DFT results

Within r2SCAN+D4, rhodium (Rh) is found to have a P-wave velocity of 6.41 km/s, a shear sound velocity of 3.65 km/s and a Debye temperature θ_D of 504 K. Experimentally, Rh (Fm-3m) has a longitudinal speed of sound of 6190 m/s (fcc, 293 K), a transverse speed of sound of 3470 m/s and a Debye temperature of 480 K (fcc).
Ba2TbNbO6 in I4/m was studied in r²SCAN (remark: of the electrons alone, at long wavelengths), where its refraction index equals 2.11 and its double refraction equals 0.0136.
awaruite (Ni3Fe) was studied in HSE06+D3, where its ΔH_f equals -0.24 eV per atom.
rock-salt KCl in Fm-3m was studied in B3LYP, where its modulus of elasticity in shear (isotropic) equals 9.63 GPa, its polycrystalline elastic modulus E equals 24.2 GPa, its effective isotropic Poisson ratio equals 0.256, its C11 equals 36.8 GPa, its C12 equals 6.4 GPa and its C13 equals 6.4 GPa. Experimentally, it has a shear modulus of 10.5 GPa (rocksalt), a Young's modulus of 25 GPa (cubic, 293 K, polycrystal average from single-crystal data), a Poisson's ratio of 0.278 (rock salt, 295 K, Hill average from single-crystal elastic constants, ultrasonic pulse), a C11 of 40.8 GPa (295 K) and a C12 of 6.9 GPa (cubic, single crystal, 298 K, adiabatic).